Calculated properties

r2SCAN+rVV10 + harmonic transition-state theory on rescaled r2SCAN geometries and vibrations run on Ti₂AlC (space group P6₃/mmc), interstitial He (Heᵢ) diffusion, in the slowest direction, along [001] (remark: not checked against measurements) finished: log10 of the diffusivity in m²/s (100 °C) = -60.1, log10 of the diffusivity in m²/s (400 °C) = -35.9, log10 of the diffusivity in m²/s (800 °C) = -24.7, activation energy of diffusion (Arrhenius slope at 400 °C) = 4.01 eV, log10 of the diffusion prefactor D0 in m²/s (400 °C) = -5.9
r2SCAN+rVV10 + harmonic transition-state theory on rescaled r2SCAN geometries and vibrations run on RhSi (space group Pnma), interstitial He (Heᵢ) diffusion, on the way He takes a site of Si and pushes that atom out, in the fastest direction, along [010] (remark: not checked against measurements) finished: log10 of the diffusivity in m²/s (100 °C) = -18.8, log10 of the diffusivity in m²/s (400 °C) = -13.1, log10 of the diffusivity in m²/s (800 °C) = -10.4, activation energy of diffusion (Arrhenius slope at 400 °C) = 0.96 eV, log10 of the diffusion prefactor D0 in m²/s (400 °C) = -5.9